DFT results

Formula; Case; Method; Remark; Segregation energy from substitutional solution in the CuAl2 bulk (negative when the solute is bound) [eV]
substitutional Zr on the Al sublattice at the (211) twin boundary in θ-CuAl2; solute on the Al site 2.8 Å away from the interface plane, boundary area of 0.74 nm² per solute atom; r2SCAN; not checked against measurements; -0.21